Computed values

PBEsol run on ScInO3 (R32, no. 155), +3% (0001) biaxial strain, out-of-plane dimension fixed finished: E_strain = 28.10 meV atom⁻¹, avg. in-plane stress (+ = tension) = 11.95 GPa
PBE run on ω-Ti finished: mean Fermi speed = 2.212 10⁵ m/s
LDA run on Te (Pmma, no. 51) finished: density of states within about 0.2 eV of the Fermi energy = 0.543 states/eV per atom, mean Fermi speed = 11.44 10⁵ m/s
PBE run on V6As5P (P-62m, no. 189) finished: density of states within about 0.4 eV of the Fermi energy = 0.703 states/eV per atom